crystal & space group & case & theory & remark & result \\
\hline
ScLaF$_{6}$ & Fm$\bar{3}$m & in the LaGaF$_{6}$ lattice & HSE06 & - & mean NN distance 2.005 angstrom; ⟨d⟩ from the Sc site to its 6 NNs 1.970 angstrom \\
Z-phase CrTaN & - & biaxial ε$_{∥}$ = +0.5%, (100) plane & HISS & - & lowest zone-centre optic mode frequency (negative when imaginary) 117.4 cm-1 \\
VNa$_{2}$KO$_{4}$ & I$\bar{4}$2m & at 7.5 GPa & HSE06 & - & lowest zone-centre optic mode frequency (negative when imaginary) 148.8 cm-1 \\
SbS2 & C2 & on the lattice of AsS2 & r2SCAN+D3(BJ) & - & lowest zone-centre optic mode frequency (negative when imaginary) 29.29 cm-1 \\
K2ThI5Br & Cm & - & r2SCAN+D3(BJ) & - & enthalpy of formation -1.9 eV per atom \\
AgEuSeF & P4/nmm & - & LDA+U & - & max. atomic spin moment m$_{s}$ 6.749 μB \\
GaOsNbBe & F$\bar{4}$3m & - & PBEsol & without LO-TO splitting & highest-frequency Γ mode without LO–TO splitting 349 cm-1 \\
MoSrF$_{6}$ & I4/m & +1% uniaxial deformation along [110] & MACE-MPA-0 (machine-learned potential) & - & mean atomic volume 22 Å^3/atom \\
PtMgO$_{3}$ & Cmcm & - & r2SCAN & - & ρ 8.760 g/cc; mean NN distance 2.017 angstrom; a 3.026 angstrom; b 9.501 angstrom; unit-cell edge length c 7.051 angstrom; ⟨d⟩ from the Mg site to its 8 NNs 2.273 angstrom \\
gray As & R-3m & -3% uniaxial strain along [11-20] & r2SCAN+rVV10 & - & mean density of states in a window of roughly ±0.2 eV centred on E$_{F}$ 0.106 states/eV per atom; strain energy 5.403 meV per atom; stress along the uniaxial loading direction (positive for tension) -2.493 GPa \\
CsZn2BO3Cl2 & R32 & - & PBEsol & - & ⟨ε$_{∞}$⟩ 2.568; mean long-wavelength refractive index 1.603; n$_{e}$ − n$_{o}$ -0.005 \\
SrMgZn2Si2 & P-3m1 & - & PBEsol & - & bulk modulus 59 GPa \\
La3Y3InGa2Ge3 & C2 & - & HSE06 & - & enthalpy of formation -0.8 eV per atom \\
Mn$_{2}$NbTa & P4/mmm & in the HfNbMn$_{2}$ lattice & PET-OMat-S (machine-learned potential) & - & lowest zone-centre optic mode frequency (negative when imaginary) 99.81 cm-1 \\
HgCaF$_{4}$ & P4/mmm & - & PBEsol & - & highest Γ-point phonon frequency of the simulation cell 378.2 cm-1; alloy formation enthalpy from the Fm$\bar{3}$m parent compounds CaF$_{2}$ and HgF$_{2}$ 1.455 meV per atom \\
In$_{6}$AlAs$_{6}$Bi & R3m & - & PBEsol & without LO-TO splitting & highest-frequency Γ mode without LO–TO splitting 289 cm-1 \\